With r2SCAN meta-GGA, we obtain for tetragonal Ni$_{2}$ThSi$_{2}$ [I4/mmm] a nearest neighbours (Ni–Si) of 2.33 Å and a nearest neighbours (Th–Ni) of 3.13 Å.
Calculations on tetragonal HfBiBa$_{2}$O$_{6}$ [I4/m] with r2SCAN meta-GGA yield a wavelength (dip in reflectance) of 430 nm and a reflectance (dip in reflectance) of 7 %.
Calculations on monoclinic CoAgKCl$_{5}$ [C2/c] with r2SCAN+U+rVV10 yield an electron density of states mass of 7.1 m_e, an effective density of conduction states at 300 K of 4.7e+20 per cm³, a distance to the next conduction band of its spin of 0.00 eV, a hole mass of 4.0 m_e, a hole density of states mass of 8.0 m_e and an effective density of valence states at 300 K of 5.7e+20 per cm³.
With r2SCAN+rVV10, we obtain for Rb2Li2NpSe4 [C2/m] a mean Bader charge (Rb) of 0.80 e, a mean Bader charge (Li) of 0.87 e, a mean Bader charge (Np) of 1.91 e and a mean Bader charge (Se) of -1.31 e.
Calculations on monoclinic AgGeTaO$_{5}$ [C2/c] with r2SCAN meta-GGA yield a r2SCAN gap without the coupling of 2.70 eV.
With r2SCAN+rVV10, we obtain for Fr2PtS2 [Immm] a hole mass (along a) of 0.83 m_e, a hole mass (along b) of 0.98 m_e and a hole mass (along c) of 1.4 m_e.
Calculations on kappa-alumina with r2SCAN meta-GGA yield an electron density of states mass of 0.39 m_e, an effective density of conduction states at 300 K of 6.2e+18 per cm³, a distance to the next conduction band of 1.90 eV, a hole mass of 8.7 m_e, a hole density of states mass of 9.9 m_e and an effective density of valence states at 300 K of 7.8e+20 per cm³.
Calculations on triclinic C$_{4}$H$_{7}$CdN$_{3}$O$_{6}$S [P-1] with r2SCAN+rVV10 yield an electrons per atom (filled shells, Cd 4d) of 10, a band centre from the valence band top (filled shells, Cd 4d) of -6.61 eV, an electrons per atom (filled shells, C 2p) of 2.1, a band centre from the valence band top (filled shells, C 2p) of -6.52 eV, an electrons per atom (filled shells, O 2p) of 4.8 and a band centre from the valence band top (filled shells, O 2p) of -4.12 eV.
With r2SCAN meta-GGA, we obtain for CaPt3As [I4mm] a calculated band gap of 0.00 eV.
With r2SCAN meta-GGA, we obtain for orthorhombic AgPtSr$_{2}$ [Amm2] an absorption of a small sphere in water (400 to 700 nm) of 23 μm²/μm³ and an absorption of a small sphere in water (700 to 1350 nm) of 9.3 μm²/μm³.
Calculations on rhombohedral PdCo$_{3}$Cu$_{2}$Se$_{8}$ [R3m] with r2SCAN meta-GGA yield an absorption of a small sphere in water (400 to 700 nm) of 18 μm²/μm³ and an absorption of a small sphere in water (700 to 1350 nm) of 6.6 μm²/μm³.
With r2SCAN meta-GGA, we obtain for monoclinic Cr$_{2}$Ag$_{2}$GeS$_{6}$ [C2/m] a formation energy of -0.61 eV per atom.
With r2SCAN + spin-orbit coupling, we obtain for triclinic C$_{14}$H$_{12}$O$_{5}$ [P-1] a r2SCAN gap with the coupling of 2.81 eV.
Calculations on monoclinic C$_{10}$H$_{12}$N$_{2}$O$_{10}$S$_{2}$Zn [P2$_{1}$/c] with r2SCAN+rVV10 yield an energy above hull of 178 meV/atom, a cohesive energy of 4.73 eV/atom and a density of 2.08 g/cm³.
Calculations on hexagonal Bi$_{2}$MgSc$_{6}$ [P-62m] with r2SCAN meta-GGA yield a permittivity at 633 nm (ε1) of 0.72 and a permittivity at 633 nm (ε2) of 12.
With r2SCAN meta-GGA, we obtain for orthorhombic GaCaRbF$_{6}$ [Imma] a hole mass (along c) of 1.6 m_e and a hole mass (along b) of 4.4 m_e.